DFT results

[SCAN+rVV10] TaRh5 (Cmmm): D(E) averaged from about 0.2 eV below to about 0.2 eV above EF = 0.707 states/eV per atom
[DFT (r2SCAN)] Au4Cu (I4/mmm): D(E) averaged from about 0.2 eV below to about 0.2 eV above EF = 0.283 states/eV per atom
[WC] SnCo (C2/m, monoclinic): D(E) averaged from about 0.2 eV below to about 0.2 eV above EF = 0.768 states/eV per atom
[vdW-DF-cx] ordered SbGaS0.5Se2.5 (P-3m1, trigonal), [11-20] axis strained uniaxially by +0.5%: D(E) averaged from about 0.2 eV below to about 0.2 eV above EF = 0.164 states/eV per atom